Calculated properties

PET-MAD-S 1.6 (machine-learned potential) predicts that BiCsSe2 (#160) has a bulk modulus of 32 GPa.
optPBE-vdW predicts that TiSn2S6 (#162) has a bulk modulus of 30 GPa.
PET-OMAD-S (machine-learned potential) predicts that Hg2Cd2MgSe5 (#119) has a bulk modulus of 49 GPa.
PET-MAD-S 1.6 (machine-learned potential) predicts that BaCdPt (P4/nmm) has a bulk modulus of 43 GPa.
PBEsol gives CrNiSb2 (#194) (remark: not the ground state) a bulk modulus of 78 GPa.
SevenNet-l3i5 (machine-learned potential) predicts that CoFeBaP2 (#22) has a bulk modulus of 88 GPa.
PBEsol gives CdLaCsSe3 (#63) a bulk modulus of 21 GPa.
MACE-MPA-0 (machine-learned potential) gives NbCo3Ti2 (P4/mmm) a bulk modulus of 176 GPa.
PET-MAD-S 1.6 (machine-learned potential) gives GaNbHfC (#6) a bulk modulus of 147 GPa.
r2SCAN predicts that MoC (#216) has a bulk modulus of 250 GPa.
MACE-MPA-0 (machine-learned potential) gives PbZnNi6 (#187) a bulk modulus of 149 GPa.
MACE-MPA-0 (machine-learned potential) predicts that Zn3PtBa (#221) has a bulk modulus of 63 GPa.